Computed values

We ran DFT-PBEsol on Cu_{Zn} (6-fold site) in Ca3PtZn8 [R-3m, No. 166] (1 out of 32) and found that its electronic density of states near the Fermi level (within about 0.4 eV) is 0.431 states/eV per atom.

When Zn_{Pt} in skutterudite BaPt4Ge12 (1 out of 8) is calculated with DFT-PBEsol, the electronic density of states near the Fermi level (within about 0.4 eV) is 0.457 states/eV per atom.

We ran r²SCAN+D4 on BaMg2Au2 [I4/mmm] and found that its electronic density of states near the Fermi level (within about 0.4 eV) is 0.479 states/eV per atom.

We ran DFT-PBEsol on ordered Ba0.75Ca0.25 [C2/m, No. 12] and found that its electronic density of states near the Fermi level (within about 0.4 eV) is 1.749 states/eV per atom.

We ran DFT-PBEsol on a neutral O interstitial in Mg2ZnIn8 [P4/mmm] (33-atom cell) and found that its electronic density of states near the Fermi level (within about 0.4 eV) is 0.407 states/eV per atom.

When Ba8Pd3P [R-3m, No. 166] is calculated with r²SCAN+SOC, the electronic density of states near the Fermi level (within about 0.4 eV) is 0.748 states/eV per atom.

We ran DFT-HSE06 on Ga_{Al} in Hf3RhCu2Al3 [P31m, No. 157] (1 out of 9) and found that its electronic density of states near the Fermi level (within about 0.4 eV) is 0.475 states/eV per atom.

When ScAgZn4 [P6_3mc, No. 186] is calculated with r²SCAN+SOC, the electronic density of states near the Fermi level (within about 0.4 eV) is 0.480 states/eV per atom.

When neutral V_{Ti} in TiMoMn4 [F-43m, No. 216] (24-atom host supercell) is calculated with DFT-r2SCAN, the electronic density of states near the Fermi level (within about 0.4 eV) is 1.265 states/eV per atom.

When Nb_{Zr} in ordered Hf0.25Zr0.25Ti0.5Si2 [Pmm2, No. 25] (1 out of 4) is calculated with DFT-r2SCAN, the electronic density of states near the Fermi level (within about 0.4 eV) is 0.277 states/eV per atom.

When Cd_{Zn} in Mg5Zn4 [I4/mmm, No. 139] (1 out of 12) is calculated with DFT (LDA), the electronic density of states near the Fermi level (within about 0.4 eV) is 0.356 states/eV per atom.

When Mn_{Ti} in Ti2MoCu [P4/mmm, No. 123] (1 out of 16) is calculated with DFT-PBEsol, the electronic density of states near the Fermi level (within about 0.4 eV) is 0.963 states/eV per atom, the spin polarization near EF is -0.11 %, the net μ_spin per cell is 1.142 μ_B and the largest atomic spin magnetic moment is 1.565 μ_B.

When Zr_{Sc} in Ca2ScPd3As4 [P-4m2, No. 115] (1 out of 4) is calculated with DFT-HSE06, the electronic density of states near the Fermi level (within about 0.4 eV) is 0.274 states/eV per atom.

When Ga_{Al} (next to 6 Al, 3 Cu and 3 W) in ordered W0.5Mo0.5CuAl4 [P312, No. 149] (1 out of 24) is calculated with HSEsol, the electronic density of states near the Fermi level (within about 0.4 eV) is 0.422 states/eV per atom.

We ran DFT-r2SCAN on HfZrTi2Te6 [Pm] and found that its electronic density of states near the Fermi level (within about 0.4 eV) is 0.620 states/eV per atom and its energy relative to the composition-weighted average of ZrTiTe3 and HfTiTe3 in their P21/m forms is -0.116 meV per atom.

We ran MS-B86bl on Bi_{Si} in β1-Ni3Si (1 out of 8) and found that its electronic density of states near the Fermi level (within about 0.4 eV) is 0.588 states/eV per atom.

When VFe4Ga3 [I4/mmm, No. 139] is calculated with v2-sregTM, the electronic density of states near the Fermi level (within about 0.4 eV) is 0.796 states/eV per atom, the spin polarization near EF is -43.01 % and the largest atomic spin magnetic moment is 0.322 μ_B.

We ran DFT-r2SCAN on Mo10B5C [F222, No. 22] (pair in the far arrangement) and found that its electronic density of states near the Fermi level (within about 0.4 eV) is 0.521 states/eV per atom.

When As substituting for Ni in NiB [Cmcm] (1 in 12) is calculated with HISS, the electronic density of states near the Fermi level (within about 0.4 eV) is 0.241 states/eV per atom.

We ran DFT-PBEsol on Sc_{Ti} in UTi2O6 [C2/m, No. 12] (1 out of 8) (remark: doubtful) and found that its electronic density of states near the Fermi level (within about 0.4 eV) is 0.743 states/eV per atom and its spin polarization near EF is 77.42 %.

We ran mBEEF on La2Ni3AgSi4 [P-4m2, No. 115] and found that its electronic density of states near the Fermi level (within about 0.4 eV) is 0.496 states/eV per atom.

We ran DFT-PBEsol on Pd substituting for Cu (site 4 of 4) in Ag3Cu2 [P4mm] (1 in 16) and found that its electronic density of states near the Fermi level (within about 0.4 eV) is 0.289 states/eV per atom.

When Bi2Sb2Ga2Te9 [C2/m] is calculated with DFT (LDA) (remark: doubtful: the average over energy may be far from the value at the Fermi level itself, and can even change the other way), the electronic density of states near the Fermi level (within about 0.4 eV) is 0.317 states/eV per atom.

We ran DFT (LDA) on Co_{Ni} (next to 8 Ni and 4 V) in V4Ni5 [I4/mmm, No. 139] (1 out of 15) and found that its electronic density of states near the Fermi level (within about 0.4 eV) is 1.225 states/eV per atom.